Calculated properties

At the r2SCAN+rVV10 level, CuSrTe3Y (space group No. 11) shows a Cu-site V_zz of 1.51 ×10²¹ V/m², an asymmetry parameter η of the Cu EFG tensor of 0.02, an absolute value of eQV_zz/h at the copper nucleus of 8.04 MHz and a highest Cu NQR frequency of 4.02 MHz.

According to r²SCAN, Al3AsV12 (space group No. 47) has an As-site V_zz of -1.26 ×10²¹ V/m², an asymmetry parameter η of the As EFG tensor of 0.03, an absolute value of eQV_zz/h at the arsenic nucleus of 9.49 MHz and a highest As NQR frequency of 4.75 MHz.

According to r2SCAN+rVV10, C12H16FNO5 (space group No. 4) has a N-site V_zz of -9.73 ×10²¹ V/m², an asymmetry parameter η of the N EFG tensor of 0.32, an absolute value of eQV_zz/h at the nitrogen nucleus of 4.81 MHz, a highest N NQR frequency of 3.99 MHz, a F-site V_zz of 27.2 ×10²¹ V/m² and an asymmetry parameter η of the F EFG tensor of 0.17.

At the r²SCAN level, O3TiTl2 (space group No. 62) shows a Ti-site V_zz of -1.95 ×10²¹ V/m², an asymmetry parameter η of the Ti EFG tensor of 0.80, an absolute value of eQV_zz/h at the titanium nucleus of 11.6 MHz and a highest Ti NQR frequency of 2.32 MHz.

At the r²SCAN level, Sr2InO3F (space group P4/nmm) shows an In-site V_zz of 9.33 ×10²¹ V/m², an asymmetry parameter η of the In EFG tensor of 0.00, an absolute value of eQV_zz/h at the indium nucleus of 174 MHz, a highest In NQR frequency of 29.0 MHz, a F-site V_zz of -0.134 ×10²¹ V/m² and an asymmetry parameter η of the F EFG tensor of 0.00.

According to r²SCAN, AuCu2Zr2 (space group No. 127) has a Zr-site V_zz of -6.31 ×10²¹ V/m², an asymmetry parameter η of the Zr EFG tensor of 0.65, an absolute value of eQV_zz/h at the zirconium nucleus of 26.8 MHz, a highest Zr NQR frequency of 7.52 MHz, a Cu-site V_zz of 2.30 ×10²¹ V/m² and an asymmetry parameter η of the Cu EFG tensor of 0.59.

According to r²SCAN, Ba3IrKO6 (space group No. 167) has a K-site V_zz of -7.27 ×10²¹ V/m², an asymmetry parameter η of the K EFG tensor of 0.00, an absolute value of eQV_zz/h at the potassium nucleus of 10.6 MHz, a highest K NQR frequency of 5.30 MHz, a Ba-site V_zz of -18.5 ×10²¹ V/m² and an asymmetry parameter η of the Ba EFG tensor of 0.15.

According to r²SCAN, Hf5N2Zr2 (space group No. 12) has a Zr-site V_zz of -4.41 ×10²¹ V/m², an asymmetry parameter η of the Zr EFG tensor of 0.30, an absolute value of eQV_zz/h at the zirconium nucleus of 18.8 MHz, a highest Zr NQR frequency of 5.54 MHz, a N-site V_zz of 0.34 ×10²¹ V/m² and an asymmetry parameter η of the N EFG tensor of 0.62.

According to r²SCAN, Pd3Sb4ScSr2 (space group No. 115) has a Sr-site V_zz of 1.98 ×10²¹ V/m², an asymmetry parameter η of the Sr EFG tensor of 0.35, an absolute value of eQV_zz/h at the strontium nucleus of 14.6 MHz, a highest Sr NQR frequency of 2.40 MHz, a Sc-site V_zz of 0.37 ×10²¹ V/m² and an asymmetry parameter η of the Sc EFG tensor of 0.00.

At the r2SCAN+rVV10 level, Cl6CsHfTl (space group No. 163) shows a Cs-site V_zz of 4.55 ×10²¹ V/m², an asymmetry parameter η of the Cs EFG tensor of 0.00, an absolute value of eQV_zz/h at the cesium nucleus of 0.378 MHz, a highest Cs NQR frequency of 0.081 MHz, a Tl-site V_zz of 6.39 ×10²¹ V/m² and an asymmetry parameter η of the Tl EFG tensor of 0.00.

According to r²SCAN, Ni3P2 (space group No. 12) has a P-site V_zz of 6.32 ×10²¹ V/m² and an asymmetry parameter η of the P EFG tensor of 0.48.

According to r²SCAN, BGe2Ru3Zr3 (space group No. 189) has a B-site V_zz of -0.21 ×10²¹ V/m², an asymmetry parameter η of the B EFG tensor of 0.00, an absolute value of eQV_zz/h at the boron nucleus of 0.208 MHz and a highest B NQR frequency of 0.104 MHz.

According to r²SCAN, pyrochlore O7Ru2Tl2 has a Tl-site V_zz of -26.6 ×10²¹ V/m², an asymmetry parameter η of the Tl EFG tensor of 0.22, a Ru-site V_zz of -12.6 ×10²¹ V/m², an asymmetry parameter η of the Ru EFG tensor of 0.19, an absolute value of eQV_zz/h at the ruthenium nucleus of 141 MHz and a highest Ru NQR frequency of 41.9 MHz.

At the r²SCAN level, rhodium trifluoride (RhF3) (space group No. 167) shows a Rh-site V_zz of -1.47 ×10²¹ V/m², an asymmetry parameter η of the Rh EFG tensor of 0.00, a F-site V_zz of 18.5 ×10²¹ V/m² and an asymmetry parameter η of the F EFG tensor of 0.66.

At the r²SCAN level, AlGa6Y2 (space group No. 164) shows an Al-site V_zz of -1.24 ×10²¹ V/m², an asymmetry parameter η of the Al EFG tensor of 0.00, an absolute value of eQV_zz/h at the aluminum nucleus of 4.38 MHz and a highest Al NQR frequency of 1.31 MHz.

At the r²SCAN level, Y3RhB7 (space group Cmcm) shows a Rh-site V_zz of -2.10 ×10²¹ V/m² and an asymmetry parameter η of the Rh EFG tensor of 0.08.

At the r²SCAN level, Cu4LaMg (space group No. 216) shows a La-site V_zz of 0.00 ×10²¹ V/m², a Mg-site V_zz of 0.00 ×10²¹ V/m², a Cu-site V_zz of -4.12 ×10²¹ V/m², an asymmetry parameter η of the Cu EFG tensor of 0.00, an absolute value of eQV_zz/h at the copper nucleus of 21.9 MHz and a highest Cu NQR frequency of 11.0 MHz.

According to r²SCAN, BaCa4Ge3 (space group No. 123) has a Ba-site V_zz of 6.94 ×10²¹ V/m², an asymmetry parameter η of the Ba EFG tensor of 0.00, an absolute value of eQV_zz/h at the barium nucleus of 39.6 MHz, a highest Ba NQR frequency of 19.8 MHz, a Ca-site V_zz of -0.50 ×10²¹ V/m² and an asymmetry parameter η of the Ca EFG tensor of 0.95.

At the r²SCAN level, aluminum phosphate (AlPO4) (space group No. 82) shows an O-site V_zz of 10.4 ×10²¹ V/m², an asymmetry parameter η of the O EFG tensor of 0.13, an absolute value of eQV_zz/h at the oxygen nucleus of 6.47 MHz and a highest O NQR frequency of 1.93 MHz.

At the r²SCAN level, Cr3Ir4V (space group No. 139) shows a V-site V_zz of -1.11 ×10²¹ V/m², an asymmetry parameter η of the V EFG tensor of 0.00, an absolute value of eQV_zz/h at the vanadium nucleus of 1.39 MHz and a highest V NQR frequency of 0.299 MHz.

According to r²SCAN, Ag2BaO3 (space group No. 59) has an Ag-site V_zz of 9.82 ×10²¹ V/m², an asymmetry parameter η of the Ag EFG tensor of 0.82, a Ba-site V_zz of -4.59 ×10²¹ V/m², an asymmetry parameter η of the Ba EFG tensor of 0.49, an absolute value of eQV_zz/h at the barium nucleus of 26.2 MHz and a highest Ba NQR frequency of 13.6 MHz.

According to r²SCAN, Ni6Pt5V (space group No. 71) has a V-site V_zz of 3.29 ×10²¹ V/m², an asymmetry parameter η of the V EFG tensor of 0.31, an absolute value of eQV_zz/h at the vanadium nucleus of 4.14 MHz and a highest V NQR frequency of 0.878 MHz.

According to r²SCAN, F6GaPdTl (space group No. 149) has a F-site V_zz of -8.65 ×10²¹ V/m² and an asymmetry parameter η of the F EFG tensor of 0.73.

At the r²SCAN level, F2NiSn2Te2 (space group No. 115) shows a Te-site V_zz of 9.00 ×10²¹ V/m² and an asymmetry parameter η of the Te EFG tensor of 0.38.

According to r2SCAN+U, β-Cu2V2O7 (space group C2/c) has a Cu-site V_zz of -17.4 ×10²¹ V/m², an asymmetry parameter η of the Cu EFG tensor of 0.53, an absolute value of eQV_zz/h at the copper nucleus of 92.7 MHz, a highest Cu NQR frequency of 48.5 MHz, a V-site V_zz of 3.47 ×10²¹ V/m² and an asymmetry parameter η of the V EFG tensor of 0.31.

According to r2SCAN+rVV10, C13H22O (space group No. 4) has an O-site V_zz of -17.6 ×10²¹ V/m², an asymmetry parameter η of the O EFG tensor of 0.25, an absolute value of eQV_zz/h at the oxygen nucleus of 10.9 MHz and a highest O NQR frequency of 3.22 MHz.

According to r2SCAN+U, Ag5Co2F12 (space group No. 12) has a Co-site V_zz of 12.6 ×10²¹ V/m², an asymmetry parameter η of the Co EFG tensor of 0.01, an absolute value of eQV_zz/h at the cobalt nucleus of 128 MHz and a highest Co NQR frequency of 27.5 MHz.

At the r2SCAN+rVV10 level, Sr4As2Se (space group Fd-3m) shows a Sr-site V_zz of -3.46 ×10²¹ V/m², an asymmetry parameter η of the Sr EFG tensor of 0.00, an absolute value of eQV_zz/h at the strontium nucleus of 25.5 MHz, a highest Sr NQR frequency of 4.25 MHz, an As-site V_zz of -6.58 ×10²¹ V/m² and an asymmetry parameter η of the As EFG tensor of 0.00.

According to r2SCAN+rVV10, CuGa3K2Se6 (space group No. 15) has a Cu-site V_zz of 1.01 ×10²¹ V/m², an asymmetry parameter η of the Cu EFG tensor of 0.69, an absolute value of eQV_zz/h at the copper nucleus of 5.36 MHz and a highest Cu NQR frequency of 2.89 MHz.

According to r2SCAN+U+rVV10, Cl6SnTlV (space group No. 149) has a Tl-site V_zz of -1.94 ×10²¹ V/m², an asymmetry parameter η of the Tl EFG tensor of 0.00, a Sn-site V_zz of 3.57 ×10²¹ V/m², an asymmetry parameter η of the Sn EFG tensor of 0.00, a V-site V_zz of 6.85 ×10²¹ V/m² and an asymmetry parameter η of the V EFG tensor of 0.00.

According to r²SCAN, GeInN2Zr4 (space group No. 187) has an In-site V_zz of -24.6 ×10²¹ V/m², an asymmetry parameter η of the In EFG tensor of 0.00, an absolute value of eQV_zz/h at the indium nucleus of 460 MHz, a highest In NQR frequency of 76.6 MHz, a Ge-site V_zz of -18.1 ×10²¹ V/m² and an asymmetry parameter η of the Ge EFG tensor of 0.00.

According to r²SCAN, AgGaMo2O8 (space group No. 164) has an Ag-site V_zz of -6.67 ×10²¹ V/m², an asymmetry parameter η of the Ag EFG tensor of 0.00, a Ga-site V_zz of -0.57 ×10²¹ V/m², an asymmetry parameter η of the Ga EFG tensor of 0.00, an absolute value of eQV_zz/h at the gallium nucleus of 2.35 MHz and a highest Ga NQR frequency of 1.18 MHz.